Simulation summary

| crystal | space group | case | theory | result | experiment |
|---|---|---|---|---|---|
| α-Na2PtO3 | - | - | HSE06 | calculated band gap 3.2 eV | - |
| triclinic CoIrO3 | P-1, no. 2 | - | r2SCAN+U | density 9.34 g/cm³; energy above competing phases 117 meV/atom | - |
| rhombohedral Ca3LaSb3 | R3c, no. 161 | - | r2SCAN+rVV10 | volume 31 Å³ per atom | - |
| rhombohedral In2Te3 | R3m, no. 160 | spin-restricted | r2SCAN+rVV10 | formation energy -0.4 eV per atom | In2Te3 (F-43m): formation enthalpy -47 kcal/mol (298 K) |